Simulation summary

rev-vdW-DF2 gives the band of the N-C stretch of CH2 bonded to C and N (mixed with the rock of CH3 bonded to C; C-C stretch of CH3 bonded to C; the 3rd highest in wavenumber of 3 such; one mode per cell) at the reacting site before the step O-H* + O-Hf(NEtMe)3* → (O)2Hf(NEtMe)2* + HNEtMe (earlier: Hf(NEtMe)4 binds at O-H and loses NEtMe as HNEtMe) on amorphous SiO2 surface carrying 4.1 × 10¹⁴ OH/cm² (supercell cross-section 1.5 nm²) (remark: not checked against measurements; one small patch, and a learned potential made the glass) an infrared intensity (per cell, field normal to the surface) of 0.0 km/mol.